PBEsol on HSE06 geometries predicts that F on O's site next to Sc on Hf's site in monoclinic HfO2 (P21/c) (charge -1, spin 1/2, on the O site with 3 Hf at a mean 2.08 Å, about C1 symmetry, nucleus: Hf with 7 O at 2.04 to 2.26 Å, 5.67 Å from the atom with the most spin) (remark: hardly checked against measurements for such a metal; the orbital term is left out, and may be large; the isotropic part lacks core polarization) has a Hf-177 isotropic HFCC of 18.3 MHz and a ¹⁷⁷Hf anisotropic hyperfine parameter b (A∥ = a + 2b) of -0.54 MHz.